Simulation summary

Calculations on the (001) facet of orthorhombic Pd8Ga2Ge in Immm (11.4 Å film) with r²SCAN yield a work function Φ of 4.79 eV. Calculations on a thin film exposing the (11-20) face of SrLaZn2Si2 (about 8 Å thick (on the ordered crystal's own axes), with Gd for the outermost La) with r²SCAN (remark: doubtful: the cells may be in different spin or electronic states, so their differences needn't come from the stated change) yield a work function Φ of 3.63 eV. Calculations on the (001) facet of cubic WRu12 in Im-3 (10.7 Å film) with HSE yield a work function Φ of 4.87 eV. With HSE, we obtain for the (010) surface of MoIr2 in Cmcm (14.3 Å film) a work function Φ of 5.51 eV. With HSE, we obtain for the (110) facet of tetragonal MgScNi in P4/mmm (9.0 Å film) a work function Φ of 3.56 eV. Calculations on a thin film exposing the (11-20) face of Y4C2Te (about 7 Å thick (on the ordered crystal's own axes), with Se for the outermost Te) with HSE12s+SOC (remark: doubtful) yield a work function Φ of 2.70 eV. Calculations on the (100) facet of tetragonal Sc2HfGe2 in P4/mbm (7.1 Å film) with HSE yield a work function Φ of 3.68 eV. Calculations on the (10-11) facet of hexagonal Au3Ag3Ga in P63/m (7.6 Å film) with r²SCAN yield a work function Φ of 4.62 eV. With r²SCAN, we obtain for the (110) facet of tetragonal Mg2Zr2Ti in I4/mmm (6.4 Å film) a work function Φ of 3.61 eV. Calculations on the (001) facet of cubic AuSnSb in P213 (10.0 Å film) with r²SCAN yield a work function Φ of 4.45 eV. With r²SCAN+SOC, we obtain for the (10-10) facet of trigonal Mg6PtAg2 in P-3m1 (12.2 Å film) a work function Φ of 3.76 eV. Calculations on the (100) facet of orthorhombic In2Te in Cmcm (8.7 Å film) with r²SCAN+SOC yield a work function Φ of 4.20 eV. With LDA, we obtain for the (100) surface of Sc2ZnAl2 in P4/mbm (9.8 Å film) a work function Φ of 3.58 eV. With r²SCAN, we obtain for the (101) facet of tetragonal Ti5GaSb2 in I4/mcm (11.5 Å film) a work function Φ of 3.82 eV. Calculations on the (11-20) facet of hexagonal Ta2WMoP4 in P-6m2 (8.1 Å film) with mBEEF yield a work function Φ of 4.44 eV. Calculations on the (10-10) facet of trigonal V2W in P-3m1 (14.7 Å film) with LDA yield a work function Φ of 4.14 eV.